Calculated properties

zinc-blende ZnS, migration of the Ga interstitial, path: the lowest for long-range travel, charge +3 by DFT-r2SCAN (remark: a rival form or path lies close; not checked against measurements) -> lowest eigenvalue of the saddle-point elastic dipole tensor relative to the orientation-averaged ground state (positive for lattice expansion) -3.2 eV, intermediate principal value of the saddle-point elastic dipole tensor relative to the orientation-averaged ground state (positive = expansive) 3.0 eV, largest principal value of the saddle-point elastic dipole tensor relative to the orientationally averaged ground-state dipole tensor (positive for lattice expansion) 4.4 eV
cubic yttrium sesquioxide, Y-vacancy-assisted migration of Y-site Ca, path: the lowest for long-range travel, charge -4 by DFT-PBEsol (remark: the pair may not be bound; a rival form or path lies close; not checked against measurements) -> lowest eigenvalue of the saddle-point elastic dipole tensor relative to the orientation-averaged ground state (positive for lattice expansion) -8.3 eV, intermediate principal value of the saddle-point elastic dipole tensor relative to the orientation-averaged ground state (positive = expansive) -0.3 eV, largest principal value of the saddle-point elastic dipole tensor relative to the orientationally averaged ground-state dipole tensor (positive for lattice expansion) 4.9 eV
cubic indium monophosphide in F-43m, no. 216, migration of the Ga interstitial, path: the lowest for long-range travel, charge +3 by DFT-r2SCAN (remark: this method missed its lab check) -> lowest eigenvalue of the saddle-point elastic dipole tensor relative to the orientation-averaged ground state (positive for lattice expansion) 1.0 eV, intermediate principal value of the saddle-point elastic dipole tensor relative to the orientation-averaged ground state (positive = expansive) 5.4 eV, largest principal value of the saddle-point elastic dipole tensor relative to the orientationally averaged ground-state dipole tensor (positive for lattice expansion) 6.1 eV
wurtzite beryllium monoxide, Be-vacancy-assisted migration of Be-site Li, path: the lowest for long-range travel within one plane, charge -3 by DFT-PBEsol (remark: the pair may not be bound; a rival form or path lies close; not checked against measurements) -> lowest eigenvalue of the saddle-point elastic dipole tensor relative to the orientation-averaged ground state (positive for lattice expansion) -6.0 eV, intermediate principal value of the saddle-point elastic dipole tensor relative to the orientation-averaged ground state (positive = expansive) -1.7 eV, largest principal value of the saddle-point elastic dipole tensor relative to the orientationally averaged ground-state dipole tensor (positive for lattice expansion) 4.9 eV